First-principles data

decomposition of Al(CH3O)(CH3)2* to Al(CH3)2* + CH3O* on D0₂₃-structured (I4/mmm) ZrAl3(110) with Al termination by rev-vdW-DF2 (remark: this method puts whole depositions too far uphill) => reaction energy (each species adsorbed separately) 0.17 eV